Computed values

[r2SCAN+rVV10] cubic spinel CdIn₂O₄, In-site Co (Co_{In}), 1 out of 8: energy of substitution = 1.91 eV
[r2SCAN+D3(BJ)] LaTlI (lanthanum thallium iodide), La-site Ra (Ra_{La}) in a sheet, 1 out of 8 (remark: doubtful: it includes the strain energy of another functional's geometry): energy of substitution = 0.28 eV
[optPBE-vdW] Zr₃CAs in Cmcm, As-site P (P_{As}), 1 out of 6 (remark: doubtful: it includes the strain energy of another functional's geometry): energy of substitution = -0.43 eV
[PET-OMat-S+D3(BJ) (machine-learned potential)] Ga₈P₃As₄Sb in Pm, As-site Sn (Sn_{As}) (site 2 of 4), 1 out of 8: energy of substitution = 1.36 eV
[GGA-PBEsol] La₂FeIn₈ intermetallic in P4/mmm, Fe-site Ni (Ni_{Fe}), 1 out of 4 (remark: not the ground state; doubtful): energy of substitution = -1.32 eV
[SevenNet-l3i5+D3(BJ) (machine-learned potential)] Cd₃Hg₄STe₆ in P1, Hg-site Zn (Zn_{Hg}) (site 2 of 4), 1 out of 8: energy of substitution = -0.60 eV
[LDA] Pt₆AgSn intermetallic in P4/mmm, Ag-site Li (Li_{Ag}), 1 out of 4 (remark: doubtful: it includes the strain energy of another functional's geometry): energy of substitution = -1.75 eV
[r²SCAN] Ti4NbC4 in I4/m, Si substituting for C, 1 in 16: energy of substitution = 3.46 eV
[HSE] orthorhombic LaTaO₄, La-site Hf (Hf_{La}), 1 out of 4 (remark: doubtful: it includes the strain energy of another functional's geometry): energy of substitution = 1.90 eV
[r2SCAN+SOC] chalcopyrite ZnGeP₂ in I4̄2d, Zn-site Pb (Pb_{Zn}), 1 out of 8: energy of substitution = 3.15 eV
[r2SCAN+SOC] Sr₃Ga₂P₄ (strontium gallium phosphide) in C2/c, Ga-site Hg (Hg_{Ga}), 1 out of 8 (remark: doubtful: it includes the strain energy of another functional's geometry): energy of substitution = 1.73 eV
[WC] CaPdBN in P4/nmm, Ca-site Ba (Ba_{Ca}), 1 out of 16 (remark: doubtful: it includes the strain energy of another functional's geometry): energy of substitution = 1.06 eV
[SevenNet-0 (machine-learned potential)] L12 MnNi₃ in Pm3̄m, Ni-site Ge (Ge_{Ni}), 1 out of 24: energy of substitution = -0.30 eV
[r²SCAN] Ta₄Al₅ intermetallic in I4/mmm, Al-site Pb (Pb_{Al}) (next to 8 Al and 4 Ta), 1 out of 15: energy of substitution = 2.35 eV
[r²SCAN] 1T-TiSe2 in P-3m1, Ir substituting for Ti, 1 in 9 (remark: doubtful: it includes the strain energy of another functional's geometry): energy of substitution = 3.06 eV
[GGA-PBEsol] AgBC₄N₄ in P4̄3m, B-site Al (Al_{B}), 1 out of 4: energy of substitution = 0.38 eV
[r²SCAN] In3N2P in Cmc21, Mg substituting for In (site 3 of 3), 1 in 12: energy of substitution = -0.61 eV
[HSE] V₃S₄ (vanadium sulfide) in P6₃/m, vanadium-site W (W_{V}), 1 out of 12: energy of substitution = 1.14 eV
[HSE] Mg₂SnSiN₄ in P2₁, N-site As (As_{N}) (site 4 of 4), 1 out of 16: energy of substitution = 2.26 eV
[r²SCAN] Ni₆SiSb in P4/mmm, Si-site Bi (Bi_{Si}), 1 out of 4: energy of substitution = 3.01 eV
[BEEF-vdW] Hf2Au2In in P42/mnm, Pb substituting for In, 1 in 8 (remark: doubtful: it includes the strain energy of another functional's geometry): energy of substitution = 0.78 eV
[PET-MAD-S 1.6 (machine-learned potential)] TaNb₂VN₄ (tantalum niobium vanadium nitride) in Pmm2, Ta-site Pb (Pb_{Ta}), 1 out of 4: energy of substitution = 7.48 eV
[PET-MAD-S 1.6 (machine-learned potential)] In₃Se₄ (indium selenide), In-site Pb (Pb_{In}) (6-fold site) in a sheet, 1 out of 12: energy of substitution = 0.03 eV
[rev-vdW-DF2] RuP₃ (ruthenium phosphide) in P1̄, P-site Te (Te_{P}) (site 4 of 6), 1 out of 36 (remark: doubtful: it includes the strain energy of another functional's geometry): energy of substitution = 2.91 eV